GaAlN2 (P4/mmm) by PBE+D3(BJ) (remark: doubtful: it includes the strain energy of another functional's geometry) -> total energy with respect to the Pm-ordered phase 18.13 meV atom⁻¹
triclinic Al₂InScN₄ (P1, triclinic), P1 order with 56% unlike pairs by DFT (PBE) -> total energy with respect to the Pm-ordered phase -8.457 meV atom⁻¹
monoclinic Pb₂SeTe (P2/m, monoclinic), P2/m order by DFT (r2SCAN) -> total energy with respect to the Pm-ordered phase 2.079 meV atom⁻¹
triclinic AlScB₂N₄ (P1, triclinic), P1 order with 56% unlike pairs by optB86b-vdW (remark: doubtful: it includes the strain energy of another functional's geometry) -> total energy with respect to the Pm-ordered phase -239.8 meV atom⁻¹
triclinic TaSbO₅ (P1, triclinic), P1 order with 67% unlike pairs by BLYP (remark: doubtful: it includes the strain energy of another functional's geometry) -> total energy with respect to the Pm-ordered phase -14.38 meV atom⁻¹
monoclinic ZnMgO₂ (Cm, monoclinic), Cm order by hybrid DFT (HSE06) (remark: doubtful: it includes the strain energy of another functional's geometry) -> total energy with respect to the Pm-ordered phase -2.726 meV atom⁻¹
rhombohedral BiSb₃Te₆ (R3̄m, rhombohedral) by PBE+D3(BJ) -> total energy with respect to the Pm-ordered phase 0.067 meV atom⁻¹
orthorhombic AlInAsSb (Ima2, orthorhombic), Cm order by DFT (PBEsol) -> total energy with respect to the Pm-ordered phase -1.288 meV atom⁻¹
monoclinic WHfO₅ (C2/m, monoclinic), Cm order with 86% unlike pairs by DFT (PBEsol) -> total energy with respect to the Pm-ordered phase -76.49 meV atom⁻¹
triclinic Pt₂SSe₃ (P1̄, triclinic) by optB86b-vdW (remark: doubtful: it includes the strain energy of another functional's geometry) -> total energy with respect to the Pm-ordered phase -0.374 meV atom⁻¹
orthorhombic GaAlAs₂ (Pmn2₁, orthorhombic) by hybrid DFT (HSE06) (remark: doubtful: it includes the strain energy of another functional's geometry) -> total energy with respect to the Pm-ordered phase 0.071 meV atom⁻¹
monoclinic Mg₄SSe₃ (Cm, monoclinic), Cm order with 46% unlike pairs by DFT (PBEsol) -> total energy with respect to the Pm-ordered phase -0.228 meV atom⁻¹
In2SeS (C2/m) by r²SCAN+rVV10 (remark: doubtful: it includes the strain energy of another functional's geometry) -> total energy with respect to the Pm-ordered phase 2.484 meV atom⁻¹
orthorhombic In₈As₅Sb₃ (Pmm2, orthorhombic), Pmm2 order with 54% unlike pairs by hybrid DFT (HSE06) (remark: doubtful: it includes the strain energy of another functional's geometry) -> total energy with respect to the Pm-ordered phase 0.592 meV atom⁻¹
monoclinic Al₃GaN₄ (Cm, monoclinic), Cm order with 46% unlike pairs by DFT (r2SCAN) -> total energy with respect to the Pm-ordered phase -0.892 meV atom⁻¹
TaNbO5 (P1), P1 order with 33% unlike pairs by optB88-vdW (remark: doubtful: the cells may differ in a second way, such as a distortion that only some of them made, so their differences needn't come from the stated change) -> total energy with respect to the Pm-ordered phase -5.093 meV atom⁻¹
monoclinic Al₂RhRu (P2/m, monoclinic), P4/mmm order by SevenNet-l3i5 (machine-learned potential) -> total energy with respect to the Pm-ordered phase -0.330 meV atom⁻¹
orthorhombic InBPAs (P222₁, orthorhombic) by DFT (PBEsol) -> total energy with respect to the Pm-ordered phase -4.166 meV atom⁻¹
triclinic Al₂In₂As₂SbP (P1, triclinic), P1 order with 56% unlike pairs by MACE-MPA-0 (machine-learned potential) -> total energy with respect to the Pm-ordered phase -0.775 meV atom⁻¹
monoclinic Ge₄SSe₃ (Cc, monoclinic) by PET-MAD-S 1.6 (machine-learned potential) (remark: doubtful: it includes the strain energy of another functional's geometry) -> total energy with respect to the Pm-ordered phase -0.857 meV atom⁻¹
orthorhombic Cd₂SSe (Pmc2₁, orthorhombic), Pmc21 order with 25% unlike pairs by SCAN (remark: doubtful: it includes the strain energy of another functional's geometry) -> total energy with respect to the Pm-ordered phase 2.249 meV atom⁻¹
orthorhombic Ga₂InAlP₃As (Imm2, orthorhombic) by PET-OMat-S (machine-learned potential) -> total energy with respect to the Pm-ordered phase -0.621 meV atom⁻¹
triclinic Sn₄SSe₃ (P1̄, triclinic) by DFT (LDA) (remark: doubtful: it includes the strain energy of another functional's geometry) -> total energy with respect to the Pm-ordered phase -0.920 meV atom⁻¹
CdMgHg2STe3 (Amm2) by RPBE (remark: doubtful: it includes the strain energy of another functional's geometry) -> total energy with respect to the Pm-ordered phase -0.642 meV atom⁻¹
monoclinic AlGaNAs (Cm, monoclinic), Cm order with 50% unlike pairs by DFT (PBE) (remark: doubtful: it includes the strain energy of another functional's geometry) -> total energy with respect to the Pm-ordered phase -0.638 meV atom⁻¹
monoclinic SnGe₃C₄ (C2/m, monoclinic) by PBE0+D3(BJ)-ATM (remark: doubtful: it includes the strain energy of another functional's geometry) -> total energy with respect to the Pm-ordered phase -11.68 meV atom⁻¹